- amorphous indium gallium zinc oxide with an atomic ratio of In:Ga:Zn = 2:1:1, O atom (bonded to 3 In and 1 Zn; to 3 In without the defect; 3.48 Å from the defect) at interstitial H (charge -1; as a hydroxyl; nearest metals Zn at 2.5 Å, Zn at 2.6 Å, Ga at 2.7 Å, In at 2.8 Å and Ga at 3.0 Å): DFT-r2SCAN (remark: not checked against measurements; a learned potential made the glass; the structure isn't a minimum in HSE06; metals trap two of the electrons, and in HSE06 such forms are almost never as stable as charge +1; includes a lasting rearrangement of the glass; without the cell's charged background, about 0.2 eV higher per unit of positive charge; with the core hole its sign may differ) O 1s binding energy shift in the initial-state approximation, relative to the O mean in the pristine film -0.02 eV, initial-state contribution to the O 1s binding energy shift, referenced to the same atom with no defect present 0.32 eV
- amorphous TiO2 with 4.1 OH per 100 Å² of surface, MoO2Cl2 adsorbed on a full inhibitor layer of ethanol (bound by EtOH + OH* → C2H5O* + H2O; 4.1 per nm²), A = 1.46 nm² per cell: transition-state theory on rev-vdW-DF2//r²SCAN+rVV10 (remark: not checked against measurements; one patch of a glass that a learned potential made; with estimated vibrations) Arrhenius activation energy for molecular desorption (400 °C) 0.85 eV, log10 of the molecular desorption rate constant in s⁻¹ at 250 °C 9.7, log10 of the molecular desorption rate constant in s⁻¹ at 400 °C 11.5, log10 of the molecular desorption rate constant in s⁻¹ at 550 °C 12.7
- amorphous InGaZnO4 (cooled at 270 K/ps), O atom (bonded to 1 In, 1 Ga and 2 Zn; 3.35 Å from the defect) at an O vacancy (charge 0; the missing O was bonded to 1 In, 2 Ga and 1 Zn; nearest metals Ga at 1.5 Å, Zn at 1.7 Å, Ga at 2.4 Å, In at 2.5 Å and In at 3.5 Å): HSE06 on r²SCAN geometries (remark: such values missed their lab check; a learned potential made the glass) NQCC C_Q for ¹⁷O 2.91 MHz
- substrate-free HfO2 film 8 cation layers thick, cut parallel to the (100) plane of the tetragonal P42/nmc crystal, orientation given for a 3.6 × 3.6 × 5.2 Å bulk cell, top and bottom each with 1 × (O exchanged for 2 Cl) per 37 Å²: one-shot HSE06 on r²SCAN+rVV10 orbitals and geometries (remark: not checked against measurements; it may have no barrier to the lower form; only metastable) surface energy per unit area (mean of both faces, relative to the crystal and free HCl and H2O at 0 K) 0.5 J/m^2, formation energy relative to bulk monoclinic P21/c and gas-phase HCl and H2O at 0 K 285.9 meV per cation
- zinc-blende GeSi in F-43m, Br on Ge's site, ordered model, charge +1: PBEsol (partly with r²SCAN force constants) + T-matrix (remark: not checked against measurements; rough, as its electronic state depends on the k-points; the real, disordered material conducts heat much less well) phonon-scattering resonance frequency f_res 1.7 THz
- the reaction MoOCl4* + Si* → MoOCl3* + SiCl* on Si-terminated tetragonal MoSi2(112) precovered with 16.9 Si per nm², 1.24 nm² cell: RPBE//rev-vdW-DF2 (remark: the surface itself rearranges; the layer rearranges into a lower form than its reference; the layer has a lower arrangement that the search missed; the barrier may be too high, as the path starts above the reactants' lowest state; the barrier may be too low, as DFT didn't follow the whole path; DFT didn't follow the whole path) energy barrier measured from the isolated adsorbed reactants 1.16 eV
- the reaction Ru(C2H5)* + H* → Ru* + C2H6* on Ru(10-11): RPBE//rev-vdW-DF2 (remark: this method puts whole depositions too far uphill) reaction energy with each species adsorbed separately 0.60 eV
- NH2 on Si(111) terminated by one CH3 group per surface Si atom, non-dissociative adsorption, θ = 0.87 nm⁻²: r²SCAN+rVV10 (remark: at best metastable, as a reacted form is lower in r2SCAN+rVV10; a bond of the surface opens) substrate deformation energy E_def,sub 2.91 eV, adsorbate contribution to the deformation energy 0.06 eV, ΔE_int of the deformed adsorbate and slab -3.27 eV, nonlocal vdW term of the adsorption energy -0.16 eV, ΔE_ZPE on adsorption 0.20 eV, maximum harmonic frequency of the adsorbate 3679 cm^-1
- columbium (Nb) in No. 229, free-standing 0.57 nm diameter [111] nanowire, 4 atoms per period: PBEsol on rescaled r²SCAN geometries largest local magnetic moment on any atom 0.14 μ_B, lowest signed atom-resolved magnetic moment (positive along the largest moment) 0.08 μ_B, net total of the atom-resolved magnetic moments (4-atom cell) 0.44 μ_B
- amorphous SiO2 with 4.1 OH per nm², carrying the product of O-H* + Ru(C6H6)(chd) → O-Ru(C6H6)(chd·H)*, reaction Ru(C6H6)(chd·H)* + H2 → RuH(C6H6)(chd·H)* + H* (with that H on an atom that held the fragment, and then RuC12H16 leaves to the gas), A = 1.45 nm² per cell: HSE06-D3(BJ)//r²SCAN+rVV10 (remark: not checked against measurements; one patch of a glass that a learned potential made; the precursor's own reaction is doubtful; the reference surface relaxed to a lower form; the slab has a lower form) E(adsorbed products) − E(separated reactants) -0.27 eV, E(separated products) − E(separated reactants) 1.10 eV, ΔE_des (gaseous product) 1.37 eV
- gaseous SnH2Ph, name: dihydrido(phenyl)tin: ωB97X-D3(BJ) E_ZPE 2.822 eV
- amorphous In-Zn-O with In:Zn = 1:5, O atom (bonded to 2 In and 2 Zn; 3.49 Å from the defect) at an O vacancy (charge +2; the missing O was bonded to 4 Zn; nearest metals Zn at 1.7 Å, Zn at 2.1 Å, Zn at 2.9 Å, Zn at 2.9 Å and Zn at 3.0 Å): DFT-r2SCAN (remark: not checked against measurements; a learned potential made the glass; without the cell's charged background, about 0.2 eV higher per unit of positive charge; with the core hole its sign may differ) O 1s binding energy shift in the initial-state approximation, relative to the O mean in the pristine film -0.18 eV, initial-state contribution to the O 1s binding energy shift, referenced to the same atom with no defect present -0.28 eV
- (0001)-oriented α-Al2O3 with its surface hydroxylated to 15.3 bridging OH per nm², C atom (in C2H6Al; bonded to 3 H and Al; C-Al 1.99 Å) of the adsorbed product of the step O-SiMe3* + Al2Me6 → O-Al2Me5* + SiMe4 (earlier: SiMe3(NMe2) binds at O-H and loses NMe2 as HNMe2), adsorbed at a surface density of 0.73 × 10¹⁴ per cm²: PBEsol ΔSCF on r²SCAN+rVV10 geometries (remark: its lab check passed, but had no case like this; the product may have lower forms) C 1s XPS binding energy referred to the vacuum level of the surface before adsorption and calibrated to a single measured peak 287.79 eV
- CuAu-ordered AlAs2Ga in No. 115, W interstitial defect, ordered alloy: r²SCAN with HSE06 band edges (remark: a lower state may be missing; spin-orbit coupling matters here, and is left out; less sure for a partly filled d or f shell) (2+/+) double donor level above the valence band 0.43 eV, (2+/+) double donor level below the conduction band 1.41 eV, (+/0) donor level above the valence band 0.92 eV, (+/0) donor level below the conduction band 0.93 eV
- zircon-type ZrSiO4, vacant Si site, charge -1, spin 1/2, about C1 symmetry, nucleus: Zr with 8 O at 1.95 to 2.37 Å, 4.3 Å from the atom with the most spin: DD-PBE0 on HSE06 geometries (remark: the state is in doubt; the isotropic part is numerically unsure by about 3 MHz; the isotropic part lacks core polarization) ⁹¹Zr isotropic hyperfine coupling constant -3.44 MHz
- atomic molybdenum adsorbed on Si-terminated Mo3Si(110): optB88-vdW//rev-vdW-DF2 (remark: the same calculation in rev-vdW-DF2 missed its lab check) formation energy referenced to solid Mo 1.19 eV